DFT results

GGA-PBEsol predicts that SnPdLa (space group #216) has a calculated E_gap of 0.0 eV.
GGA-PBEsol gives TaVO5 (space group P21/m) (-1% uniaxial strain along [100]) a calculated E_gap of 1.5 eV.
DFT-LDA predicts that HfSSe (space group #156) has a calculated E_gap of 0.4 eV.
r²SCAN gives Ti2ZrBa3O9 (space group #38) (+2% (001) biaxial strain) a calculated E_gap of 2.5 eV.
HSE06@PBE predicts that GaAlNP (space group Pmc21) (-1.5% biaxial strain in the (001) plane) has a calculated E_gap of 1.0 eV.
rev-vdW-DF2 predicts that SnPb2I6 (space group #156) (+1.5% (0001) biaxial strain) has a calculated E_gap of 1.9 eV.
HSE06@PBE predicts that ZrHfPbBaO6 (space group #47) (+2% strain along the [010] axis, no transverse cell relaxation) has a calculated E_gap of 4.6 eV.
LAK gives TlAg3Se2 (space group C2/m) a calculated E_gap of 0.9 eV.
In the lab, Mg0.5Zn0.5O (alloy) shows a band gap of 4.5 eV (film, metastable solid solution). revPBE gives MgZnO2 (space group P3m1) (-1.5% uniaxial strain along [1-100], other dimensions held) a calculated E_gap of 1.8 eV.
GGA-PBEsol gives FeMgSrH6 (space group #216) (at the lattice parameters of BaMgFeH6) a calculated E_gap of 1.3 eV.
rSCAN gives CuMgCaO3 (space group #44) (at a pressure of 8 GPa) a calculated E_gap of 0.0 eV.
HSEsol predicts that CuH2 (space group #136) has a calculated E_gap of 0.0 eV.